Simulation summary

r²SCAN predicts that θ-CuAl$_2$ with Co substituted on Cu sites at the (101)[010] symmetric tilt grain boundary (Cu-site substitution, d = 2.0 Å from the GB plane, GB area per solute 0.92 nm²) (remark: not checked against measurements; a lower structure of the clean boundary exists) has a ΔE$_{seg}$ from a substitutional site in bulk CuAl$_2$ (negative = attractive) of -0.20 eV.